r2SCAN gives polar orthorhombic (Pca21) Hf0.5Zr0.5O2 with Gd on 12.5% of the cation sites and compensating vacancies on 3.12% of the O sites (coherently strained (111) film, +2% biaxial, disorder represented by one Hf14Zr14Gd4O62 quasirandom cell, single ferroelectric domain, 1-axis long, 3-axis parallel to the fluorite-referenced polarization) (remark: not checked against measurements; the polar phase is strongly distorted; functionals disagree widely) a piezoelectric constant d33,f of a clamped film (along its normal) of 9.49 pm/V.

LDA predicts that polar orthorhombic (Pca21) HfO2 ((101) film at -2% biaxial strain, single domain, axis 1 the long one and 3 along the polarization as counted from fluorite) (remark: not checked against measurements) has a piezoelectric constant d33,f of a clamped film (along its normal) of -4.19 pm/V.

PBEsol gives polar orthorhombic (Pca21) Hf0.5Zr0.5O2 with Ca on 3.12% of the cation sites and compensating vacancies on 1.56% of the O sites (coherently strained (001) film, -1% biaxial, disorder represented by one Zr16Hf15CaO63 quasirandom cell, single ferroelectric domain, 1-axis long, 3-axis parallel to the fluorite-referenced polarization) (remark: not checked against measurements) a piezoelectric constant d33,f of a clamped film (along its normal) of -2.60 pm/V.

HSE06 predicts that the polar Pca2₁ phase of Hf0.5Zr0.5O2 with 9.38 cat.% Ge (cell and ions relaxed to zero stress, single Zr15Hf14Ge3O64 SQS cell, single-domain state, 1 along the long axis, 3 along P measured from the fluorite phase) (remark: not checked against measurements; the polar phase is strongly distorted) has a piezoelectric constant d33,f of a clamped film (along c) of -8.35 pm/V.

r²SCAN+rVV10 gives wurtzite AlN co-doped with Ca (8.33% of cation sites) and Si (8.33% of cation sites) (single-domain (0001) epitaxial film, -3% biaxial strain, alloy modeled by one Al40Ca4Si4N48 SQS) (remark: this method missed its lab check) a piezoelectric constant d33,f of a clamped film (along its normal) of 2.34 pm/V.

LDA predicts that Pca2₁ HfO2 with an uncompensated oxygen-vacancy concentration of 1.56% of the O sublattice (monodomain (111) epilayer, biaxial strain ε_∥ = -2%, Hf32O63 cell, longest lattice axis as 1, direction of P from the fluorite parent as 3) (remark: not checked against measurements) has a piezoelectric constant d33,f of a clamped film (along its normal) of -2.13 pm/V.

PBEsol predicts that the polar Pca2₁ phase of Hf0.5Zr0.5O2 with 6.25 cat.% Ce (coherently strained (001) film, 0% biaxial, disorder represented by one Hf15Zr15Ce2O64 quasirandom cell, single ferroelectric domain, 1-axis long, 3-axis parallel to the fluorite-referenced polarization) (remark: not checked against measurements) has a piezoelectric constant d33,f of a clamped film (along its normal) of -4.13 pm/V.

LDA gives wurtzite-type GaN with gadolinium substituted on 8.33% of the cation sites (single-domain (0001) epitaxial film, +3% biaxial strain, alloy modeled by one Ga44Gd4N48 SQS) (remark: the same calculation in r2SCAN+rVV10 missed its lab check) a piezoelectric constant d33,f of a clamped film (along its normal) of 5.24 pm/V.

r2SCAN gives wurtzite-type GaN with boron substituted on 16.7% of the cation sites (single-domain (0001) epitaxial film, -1% biaxial strain, alloy modeled by one Ga40B8N48 SQS) (remark: the same calculation in r2SCAN+rVV10 missed its lab check; functionals disagree widely) a piezoelectric constant d33,f of a clamped film (along its normal) of -0.12 pm/V.

r²SCAN+rVV10 gives the polar Pca2₁ phase of HfO2 with 18.8 cat.% Ti (cell and ions relaxed to zero stress, single Hf26Ti6O64 SQS cell, single-domain state, 1 along the long axis, 3 along P measured from the fluorite phase) (remark: not checked against measurements; functionals disagree widely) a piezoelectric constant d33,f of a clamped film (along c) of -5.53 pm/V.

PBEsol predicts that polar orthorhombic (Pca21) Hf0.5Zr0.5O2 with Ga on 6.25% of the cation sites and compensating vacancies on 1.56% of the O sites (coherently strained (111) film, +1% biaxial, disorder represented by one Hf15Zr15Ga2O63 quasirandom cell, single ferroelectric domain, 1-axis long, 3-axis parallel to the fluorite-referenced polarization) (remark: not checked against measurements) has a piezoelectric constant d33,f of a clamped film (along its normal) of -1.68 pm/V.

PBEsol gives polar orthorhombic (Pca21) ZrO2 with Sr on 3.12% of the cation sites and compensating vacancies on 1.56% of the O sites (coherently strained (111) film, +3% biaxial, disorder represented by one Zr31SrO63 quasirandom cell, single ferroelectric domain, 1-axis long, 3-axis parallel to the fluorite-referenced polarization) (remark: not checked against measurements) a piezoelectric constant d33,f of a clamped film (along its normal) of 12.68 pm/V.

r²SCAN+rVV10 predicts that wurtzite-type AlN with lutetium substituted on 8.33% of the cation sites (single-domain (0001) epitaxial film, 0% biaxial strain, alloy modeled by one Al44Lu4N48 SQS) (remark: this method missed its lab check) has a piezoelectric constant d33,f of a clamped film (along its normal) of 5.17 pm/V.

r²SCAN+rVV10 gives polar orthorhombic (Pca21) ZrO2 with Ba on 6.25% of the cation sites and compensating vacancies on 3.12% of the O sites ((001) film at 0% biaxial strain, one quasi-random Zr30Ba2O62 cell, single domain, axis 1 the long one and 3 along the polarization as counted from fluorite) (remark: not checked against measurements) a piezoelectric constant d33,f of a clamped film (along its normal) of -5.43 pm/V.

LDA predicts that polar orthorhombic (Pca21) Hf0.5Zr0.5O2 with Sc on 6.25% of the cation sites and compensating vacancies on 1.56% of the O sites (coherently strained (111) film, +1% biaxial, disorder represented by one Hf15Zr15Sc2O63 quasirandom cell, single ferroelectric domain, 1-axis long, 3-axis parallel to the fluorite-referenced polarization) (remark: not checked against measurements) has a piezoelectric constant d33,f of a clamped film (along its normal) of -0.45 pm/V.

LDA gives wurtzite-type Al0.75Sc0.25N with boron substituted on 8.33% of the cation sites (single-domain (0001) epitaxial film, +1% biaxial strain, alloy modeled by one Al32Sc12B4N48 SQS) (remark: the same calculation in r2SCAN+rVV10 missed its lab check) a piezoelectric constant d33,f of a clamped film (along its normal) of 14.50 pm/V.

PBEsol gives the polar Pca2₁ phase of Hf0.5Zr0.5O2 with 6.25 cat.% Si (coherently strained (111) film, 0% biaxial, disorder represented by one Hf15Zr15Si2O64 quasirandom cell, single ferroelectric domain, 1-axis long, 3-axis parallel to the fluorite-referenced polarization) (remark: not checked against measurements) a piezoelectric constant d33,f of a clamped film (along its normal) of -3.66 pm/V.

LDA predicts that wurtzite-type AlN containing Hf at 6.25% of cation sites and charge-balancing cation vacancies at 2.08% of cation sites (single-domain (0001) epitaxial film, -2% biaxial strain, alloy modeled by one Al44Hf3N48 SQS) (remark: the same calculation in r2SCAN+rVV10 missed its lab check) has a piezoelectric constant d33,f of a clamped film (along its normal) of 3.81 pm/V.

LDA gives the polar Pca2₁ phase of ZrO2 with 12.5 cat.% Ti (cell and ions relaxed to zero stress, single Zr28Ti4O64 SQS cell, single-domain state, 1 along the long axis, 3 along P measured from the fluorite phase) (remark: not checked against measurements) a piezoelectric constant d33,f of a clamped film (along c) of -6.00 pm/V.

r2SCAN gives polar orthorhombic (Pca21) HfO2 with Gd on 6.25% of the cation sites and compensating vacancies on 1.56% of the O sites ((111) film at -1% biaxial strain, one quasi-random Hf30Gd2O63 cell, single domain, axis 1 the long one and 3 along the polarization as counted from fluorite) (remark: not checked against measurements) a piezoelectric constant d33,f of a clamped film (along its normal) of -2.83 pm/V.

r2SCAN predicts that wurtzite GaN co-doped with Zn (16.7% of cation sites) and Si (16.7% of cation sites) (single-domain (0001) epitaxial film, +2% biaxial strain, alloy modeled by one Ga32Zn8Si8N48 SQS) (remark: the same calculation in r2SCAN+rVV10 missed its lab check) has a piezoelectric constant d33,f of a clamped film (along its normal) of 2.67 pm/V.

LDA gives Pca2₁ Hf0.5Zr0.5O2 with an uncompensated oxygen-vacancy concentration of 3.12% of the O sublattice (coherently strained (001) film, +2% biaxial, disorder represented by one Hf16Zr16O62 quasirandom cell, single ferroelectric domain, 1-axis long, 3-axis parallel to the fluorite-referenced polarization) (remark: not checked against measurements) a piezoelectric constant d33,f of a clamped film (along its normal) of -8.34 pm/V.

PBEsol predicts that polar Pca2₁ orthorhombic Hf0.5Zr0.5O2 (coherently strained (001) film, 0% biaxial, disorder represented by one Hf16Zr16O64 quasirandom cell, single ferroelectric domain, 1-axis long, 3-axis parallel to the fluorite-referenced polarization) (remark: not checked against measurements) has a piezoelectric constant d33,f of a clamped film (along its normal) of -3.83 pm/V.

r²SCAN+rVV10 predicts that polar orthorhombic (Pca21) ZrO2 with Mg on 3.12% of the cation sites and compensating vacancies on 1.56% of the O sites (coherently strained (111) film, -3% biaxial, disorder represented by one Zr31MgO63 quasirandom cell, single ferroelectric domain, 1-axis long, 3-axis parallel to the fluorite-referenced polarization) (remark: not checked against measurements) has a piezoelectric constant d33,f of a clamped film (along its normal) of -5.15 pm/V.